According to r²SCAN, ScSi3N5 in Pnma has a formation energy of -1.41 eV per atom.
According to r²SCAN, ScTiPt2 intermetallic in P4/mmm has a formation energy of -1.06 eV per atom.